DFT results

Formula	Space group	System	Theory	Result
Hf2NbMoSi4	#47	-	TPSS	DOS within ~0.2 eV of E_F 0.629 states/eV per atom
Sn2CGe	#160	+1% axial strain in the [1-100] direction	optB88-vdW	DOS within ~0.2 eV of E_F 0.184 states/eV per atom; ⟨v_F⟩ 4.369 10⁵ m/s
1T-TiSe2	#164	biaxially strained by -0.5% in the (0001) plane	DFT-LDA	DOS within ~0.2 eV of E_F 0.328 states/eV per atom; ⟨v_F⟩ 4.368 10⁵ m/s
PbPd3S4	#47	lattice parameters set to PbPt3S4 values	DFT-LDA	DOS within ~0.2 eV of E_F 0.420 states/eV per atom
Ti4CoNiCu2	#99	+3.6% (110) biaxial strain, out-of-plane dimension fixed	r²SCAN	DOS within ~0.2 eV of E_F 0.798 states/eV per atom; spin polarisation in the vicinity of the Fermi level -15.90 %; largest on-site spin moment 1.627 Bohr magnetons
Ta2CN	#156	biaxially strained by -1% in the (0001) plane	optB86b-vdW	DOS within ~0.2 eV of E_F 0.570 states/eV per atom; ⟨v_F⟩ 3.527 10⁵ m/s
Fe4Co3Pt	#65	-	GGA-PBE	DOS within ~0.2 eV of E_F 0.990 states/eV per atom; spin polarisation in the vicinity of the Fermi level -69.62 %; largest on-site spin moment 2.815 Bohr magnetons
HfZrTiN3	P3m1	-0.5% uniaxial strain along [0001]	LAK	DOS within ~0.2 eV of E_F 0.342 states/eV per atom
HfZrSe2Te2	P2/m	+1.2% uniaxial strain along [001]	DFT-LDA	DOS within ~0.2 eV of E_F 0.150 states/eV per atom
Ag4CuInSn2	#6	biaxially strained by -1% in the (010) plane	TPSS	DOS within ~0.2 eV of E_F 0.302 states/eV per atom
PtIrGe	#216	-	DFT-LDA	DOS within ~0.2 eV of E_F 0.315 states/eV per atom; ⟨v_F⟩ 9.750 10⁵ m/s
Cu2O3	Pn-3m	-	DFT-LDA	DOS within ~0.2 eV of E_F 0.817 states/eV per atom
Ni3SnPbS2	#166	-	r²SCAN	DOS within ~0.2 eV of E_F 0.509 states/eV per atom
Sn2S3Te	#156	-	r²SCAN	DOS within ~0.2 eV of E_F 0.218 states/eV per atom
WNbSe2Te2	#156	-	r²SCAN+D3(BJ)	DOS within ~0.2 eV of E_F 0.529 states/eV per atom
RuIrSi4	#123	-	GGA-PBE	DOS within ~0.2 eV of E_F 0.549 states/eV per atom
In	#221	-	WC	DOS within ~0.2 eV of E_F 0.535 states/eV per atom; ⟨v_F⟩ 13.43 10⁵ m/s
HfFe2	#227	-	GGA-PBE	DOS within ~0.2 eV of E_F 0.754 states/eV per atom; spin polarisation in the vicinity of the Fermi level -1.84 %; largest on-site spin moment 1.798 Bohr magnetons
PdReTe4	#164	under 6 GPa pressure	DFT-LDA	DOS within ~0.2 eV of E_F 0.880 states/eV per atom
rock-salt VN	Fm-3m	-	r²SCAN	DOS within ~0.2 eV of E_F 0.844 states/eV per atom
NaSr2OsS6	Fm-3m	-	r²SCAN	DOS within ~0.2 eV of E_F 0.869 states/eV per atom
In2TeS	#166	-	GGA-PBE	DOS within ~0.2 eV of E_F 0.531 states/eV per atom; ⟨v_F⟩ 6.663 10⁵ m/s
TiWRu3Ni3	#25	-	rSCAN	DOS within ~0.2 eV of E_F 0.906 states/eV per atom
gamma-MoC	#187	-	BLYP	DOS within ~0.2 eV of E_F 0.235 states/eV per atom; ⟨v_F⟩ 5.320 10⁵ m/s